Formula; Space group; System; Method; Result
Mg4LaCo; No. 189; -; DFT-PBE; atomic volume 22.5 Å³ per atom
Sc2InN3; No. 71; +2.4% biaxial strain in the (001) plane, other dimensions held; DFT-PBE; calculated lowest direct band-gap energy E_dir 1.739 eV
ordered Hg0.5Zn0.5Te; No. 156; -; LAK; atomic volume 33.9 Å³ per atom
ordered GaP0.5As0.5; No. 8; +1.6% uniaxial strain along [001]; MACE-MPA-0 (machine-learned potential); "strain energy per atom 1.619 meV per atom; uniaxial stress (tension positive) 1.459 GPa"
W2MoReS8; Cm; -1% biaxial strain in the (100) plane; PBE+D3(BJ); "largest Mo–ligand distance in the first coordination shell 2.400 Å; strain component in the direction normal to (100) 0.423 %"
Bi2RuFeO6; R3; -3% uniaxial strain along [0001]; DFT (LDA); net spin moment 0.39 μB per atom
FeB4; Pnnm; -; DFT-PBEsol; largest B–ligand distance in the first coordination shell 2.110 Å
ordered Al0.5In0.5N; No. 123; -; PET-OMat-S (machine-learned potential); E_form -0.23 eV atom⁻¹